First-principles data

Crystal, Symmetry, Case, Functional, Remark, net spin within the atom's Voronoi cell [electrons]
polar orthorhombic HfO2, "Pca21, No. 29", "lanthanum–magnesium complex (La_Hf–Mg_Hf), charge 0, spin 1/2, about C1 symmetry, nucleus: O with 2 Hf at 2.03 Å and 1 La at 2.37 Å, 2.54 Å from the atom with the most spin", r²SCAN on HSE06 geometries, the electron may be partly the host's own, 0.103
diamond cubic Si, -, "gold–germanium complex (Au_Si–Ge_Si), charge 0, spin 3/2, about C3v symmetry, nucleus: Si with 4 Si at 2.35 to 2.36 Å, 6.02 Å from the atom with the most spin, mean of 3 alike", PBEsol on HSE06 geometries, the ground state is unsure, 0.034